{"compound": "TaS2", "system": "isolated sheet, parallel-stacked bilayer, S on top of S", "method": "DFT-LDA", "WF [eV]": 6.20}
{"compound": "C", "system": "isolated sheet, parallel-stacked bilayer, C on top of C", "method": "SCAN", "WF [eV]": 4.31}